Simulation summary

| crystal | symmetry | system | method | result |
|---|---|---|---|---|
| Cu2ZnSnTe2Se2 | C2, monoclinic | interstitial Fe | the study of a defect (r²SCAN+rVV10, against HSE06's band edges) | defect's formation energy in mid-gap, under the growth that favours it 1.77 eV; interstitial's formation energy in mid-gap, from its element 1.45 eV |
| GaGe2Sb | I-42d, tetragonal | interstitial H | the study of a defect (r²SCAN+rVV10, against HSE06's band edges) | defect's formation energy in mid-gap, under the growth that favours it 1.67 eV |
| ordered Mg0.25Zn0.75S | P-43m, cubic | substitutional Li on the Zn site | the study of a defect (r²SCAN, against HSE06's band edges, with one trapped carrier's self-interaction removed) | defect's formation energy in mid-gap, under the growth that favours it -0.03 eV |
| zincblende boron monophosphide | F-43m, cubic | substitutional Sn on the P site | the study of a defect (r²SCAN, against HSE06's band edges) | defect's formation energy in mid-gap, under the growth that favours it 3.07 eV |
| CuCdGaS3 | Cm, monoclinic | substitutional Hg on the Ga site | the study of a defect (r²SCAN, against HSE06's band edges, with one trapped carrier's self-interaction removed) | defect's formation energy in mid-gap, under the growth that favours it 0.17 eV; defect's formation energy in mid-gap on its cheapest site, under the growth that favours it 0.17 eV |
| low-pressure magnesium boronitride | - | interstitial Ag | the study of a defect (r²SCAN, against HSE06's band edges) | defect's formation energy in mid-gap, under the growth that favours it 3.45 eV; mid-gap cost of interstitial Ag from its element 3.45 eV |
| ζ-diniobium pentoxide | - | interstitial Fe | the study of a defect (r²SCAN, against HSE06's band edges) | defect's formation energy in mid-gap, under the growth that favours it -2.66 eV; interstitial's formation energy in mid-gap, from its element -2.66 eV |
| Ag2Ga2Se3S | C2 | interstitial Co | the study of a defect (r²SCAN, against HSE06's band edges) | defect's formation energy in mid-gap, under the growth that favours it 1.59 eV; interstitial's formation energy in mid-gap, from its element 1.46 eV |
| Ti6Ga2O | Fm-3m, cubic | native Ti interstitial | the study of a defect (r²SCAN, against HSE06's band edges) | defect's formation energy in mid-gap, under the growth that favours it 5.23 eV; interstitial's formation energy in mid-gap, from its element 5.11 eV |
| Ca2Bi10O17 | P1, triclinic | interstitial Na | the study of a defect (r²SCAN+rVV10, against HSE06's band edges) | defect's formation energy in mid-gap, under the growth that favours it 0.42 eV; interstitial's formation energy in mid-gap, from its element -1.19 eV |
| HfGeO4 | I41/a | V on Hf's site | the study of a defect (r²SCAN, against HSE06's band edges) | defect's formation energy in mid-gap, under the growth that favours it 1.54 eV |
| BeZnGe2As4 | I-42m, tetragonal | interstitial Al | the study of a defect (r²SCAN, against HSE06's band edges) | defect's formation energy in mid-gap, under the growth that favours it 3.17 eV; interstitial's formation energy in mid-gap, from its element 2.33 eV |